Simulation summary

Calculations on substitutional P on the In site in In₃AlAs₄ [P4̄3m, cubic] (alloy with an ordered atomic arrangement) with r2SCAN+rVV10 yield a Bader charge of the P atom in charge state +2 of -0.09 e, a Bader charge of the P atom in charge state +1 of 0.00 e and a Bader charge of the P atom in charge state 0 of 0.07 e.